Q: What does PBEsol ΔSCF on r2SCAN+rVV10 geometries give for a surface Ru atom (bonded to 9 Ru, and to Si of the adsorbate; 1.2 Å below the adsorbate-free surface's top heavy atom) beside intact adsorbed SiF2 on 0.25 ML O(hcp)/Ru(0001)-(2×2) (adsorption density 0.99 nm⁻²) (remark: its lab check passed, but had no case like this; a bond of the surface opens)?
A: The binding energy of the Ru 3d5/2 photoemission line (zero at the Fermi level, calibrated using one measured line) is 279.70 eV and the ΔBE(Ru 3d5/2) vs. the substrate peak is -0.29 eV.